First-principles data

Al₂CuSi (P6₃/mmc, no. 194) | PBEsol | lowest optical-branch frequency at the BZ center (negative for an imaginary mode): -51.75 cm-1